Simulation summary

Compound & Space group & System & Theory & Workfunction [eV] \\
\hline
Hf$_{2}$Ta$_{3}$ & - & film with its surfaces parallel to the (001) planes, approximately 9 Å thick, {433} in cubic notation & HSE06 & 3.40 \\
HfTe & P4/nmm & sheet, 1 layer & LDA & 3.54 \\
(001) Zr$_{2}$In surface & #12 & thickness t = 13.8 Å & r2SCAN+rVV10 & 3.70 \\
(110) Ti$_{2}$TaBi surface & #123 & thickness t = 9.8 Å & HSE06 & 4.25 \\